DFT results

Within r²SCAN, AlB$_2$N$_3$ in No. 186 (+1% equibiaxial strain in (0001)) is found to have a calculated lowest direct band-gap energy E$_{dir}$ of 5.754 eV.
Within GW (G₀W₀@PBE), SnSrTi$_2$O$_6$ in No. 123 is found to have a calculated lowest direct band-gap energy E$_{dir}$ of 3.000 eV.
Within HSE06@PBE, 8H-ZnS (+2.4% biaxial strain parallel to (0001), zero out-of-plane strain) is found to have a calculated lowest direct band-gap energy E$_{dir}$ of 3.017 eV. As measured, unstrained ZnS (8H, P63mc) has a band gap of 3.83 eV.
La2ScAlS6 in P4/mmm was studied in r²SCAN, where its calculated lowest direct band-gap energy E$_{dir}$ equals 1.624 eV.